First-principles data

| Compound | Space group | Case | Theory | net magnetization [μB per atom] | expt. |
|---|---|---|---|---|---|
| LaFeO3 | Pm-3m | on the lattice of LaAlO3 | DFT (r2SCAN) | 0.71 | unstrained LaFeO3 (orthorhombic perovskite, Pnma): saturation moment per atom = 0.0088 μB (single crystal, in a saturating field, weak ferromagnetic moment of canted antiferromagnet, bulk) |